crystal  case  method  average length of the stretching bonds [angstrom]  longitudinal interatomic force constant (Cartesian IFC) of the bond [eV/Å²]  contribution of the assigned motion to the band [%]
α-cristobalite SiO2(101) slab bearing 4.9 single silanols (≡Si-OH) per square nanometer of surface  band of the Si-O stretch of O bonded to Ru and Si (one mode per cell) at the reacting site before the step O-Ru(C5H5)* + HCOOH → O-Ru(O2CH)* + CpH (earlier: RuCp2 binds at O-H and loses Cp as CpH), cell area 1.6 nm²  r²SCAN+rVV10  1.592  31.0  76